Calculated properties

| Crystal | Symmetry | Method | V/N [Å³/atom] |
|---|---|---|---|
| Pd$_{5}$AgGa$_{3}$ | P6$_{3}$/mcm | r²SCAN | 14.9 |
| HfRh$_{6}$Ga | P4/mmm | r²SCAN | 14.4 |
| ZrAu6Zn | C2/m | r²SCAN | 17.5 |
| Tl2SrZrSe4 | P2/m | r²SCAN+rVV10 | 28.6 |
| CoNiCu | P3m1 | r²SCAN | 11.0 |
| CsNa$_{2}$AlSb$_{2}$ | Ibam | r²SCAN+rVV10 | 33.7 |
| NaGaTeO$_{5}$ | C2/c | r²SCAN | 12.4 |
| Cs$_{2}$AgCuCl$_{4}$ | Fddd | r²SCAN+rVV10 | 29.8 |